First-principles data

Within DFT-PBEsol, the (100) surface plane of ZrHfAs2S2 (Imm2) (3.6 Å film) (remark: doubtful) is found to have a density of states within about 0.2 eV of the Fermi level of 0.112 states/eV per atom. AuSn (Pnma) was studied in HSEsol, where its density of states within about 0.4 eV of the Fermi level equals 0.355 states/eV per atom. Within r2SCAN+rVV10, a neutral Rh-on-V antisite in Sc2VRh5B2 (P4/mbm) (40-atom cell, from the pure elements) is found to have a formation energy of 1.3 eV. The (100) surface plane of NbHfLaN3 (P2_1/m) (11.1 Å film) was studied in DFT-r2SCAN, where its surface energy equals 2.2 J/m². Within r2SCAN+D3(BJ)-ATM, the neutral C interstitial (C_i) in Rh3Ti4 (R-3) (28-atom cell) is found to have a density of states within about 0.4 eV of the Fermi level of 0.913 states/eV per atom. Within DFT-r2SCAN, the (10-10) surface of Hf2V3Fe (P63/mmc) (8.9 Å film) is found to have a work function of 3.6 eV. The (100) surface of In2BP3 (I-4m2) (5.6 Å film) was studied in DFT-r2SCAN (remark: doubtful), where its work function equals 5.0 eV. GaAlPtRh2IrMn2 (I2_12_12_1) was studied in WC (remark: doubtful: it includes the strain energy of another functional's geometry), where its energy of mixing from Mn2IrRh2PtAl2 and Mn2IrRh2PtGa2 in the P-4m2 structure equals -0.817 meV/atom. Within r2SCAN+D3(BJ), a 2D form of ScClI2 (C2/m) (1 layer) is found to have an ionization energy of 6.7 eV. Within DFT-PBEsol, Zr substituting for Sc (Zr_Sc) in CuNiScMg (F-43m) (1 in 8) is found to have a density of states within about 0.4 eV of the Fermi level of 0.660 states/eV per atom. Within DFT-PBEsol, the (010) surface plane of TlHClBr (Cm) (10.0 Å film) is found to have an ionization energy of 6.1 eV. Within PET-OMat-S (machine-learned potential), the (0001) surface plane of NiFe3 (R-3m) (4.0 Å film) is found to have a surface energy of 2.5 J/m². A slab model of the (100) surface of Zn4ZrHf (about 8 Å thick ({11-20} on the underlying hexagonal axes), with Hg for the outermost Zn) was studied in DFT-r2SCAN, where its computed band gap equals 0.0 eV. Within HSE12, Co substituting for Ca in titanite-type CaGe2O5 (C2/c) (1 in 4) is found to have a computed widest gap near the Fermi level of 5.101 eV, a computed gap between filled and empty levels of 5.101 eV, a net spin moment of the cell of 3 μB and a largest spin moment on one atom of 2.732 μB. Fe substituting for Ti in CaTi2O4 (Cmcm) (1 in 12) was studied in DFT-r2SCAN, where its substitution energy equals 3.0 eV. Within DFT-r2SCAN, W13Ta3 (Amm2) is found to have a volume of 16 Å³ per atom. A slab model of the (100) surface of MgBaAsF (about 11 Å thick (on the ordered crystal's own axes), with P for the outermost As) was studied in DFT-HSE06, where its ionization energy equals 4.0 eV. RhSrBaO3 (C2/m) was studied in vdW-DF2, where its density of states within about 0.4 eV of the Fermi level equals 0.413 states/eV per atom. A neutral vacancy on the N sublattice (V_N) (site 5 of 6) in Ta3HfN6 (P2_1/m) (40-atom cell) was studied in DFT-r2SCAN, where its density of states within about 0.4 eV of the Fermi level equals 0.206 states/eV per atom. O substituting for S (O_S) in AgSbS (Pnma) (1 in 8) was studied in DFT-PBEsol, where its computed gap between filled and empty levels equals 0.000 eV. Within MACE-MPA-0 (machine-learned potential), Ba3Au4Cu2 (C2/m) is found to have a bulk modulus of 41 GPa. The neutral Cr self-interstitial (Cr_i) in AlCrSe3 (Cmc2_1) (30-atom cell, from the pure elements) was studied in mBEEF (remark: doubtful: it includes the strain energy of another functional's geometry), where its formation energy equals 0.9 eV. B substituting for N in Y4CNSe2 (P2/m) (1 in 4) was studied in r2SCAN+SOC (remark: doubtful: it includes the strain energy of another functional's geometry), where its substitution energy equals 2.9 eV. Within r2SCAN+SOC, PtIrGe2 (P2_1/m) is found to have a density of states within about 0.4 eV of the Fermi level of 0.185 states/eV per atom.